Calculated properties

formula & symmetry & case & method & result \\
\hline
Al1 O4 V1 & Fd-3m, cubic & - & hybrid DFT (HSE06) & a-axis lattice constant 8.040 angstrom; theoretical density 3.627 g cm⁻³; average nearest-neighbor distance 1.714 angstrom; average distance between V and its 4 nearest neighbours 1.701 angstrom \\
Al1 As3 In4 Sb2 & R3m, rhombohedral & under biaxial strain of +1.5% in the (0001) plane & DFT (PBEsol) & density of electronic states g(E) within roughly 0.2 eV on either side of the Fermi level 0.044 states/eV per atom; strain energy 4.177 meV atom⁻¹; mean in-plane normal stress in the tension-positive convention 1.474 GPa \\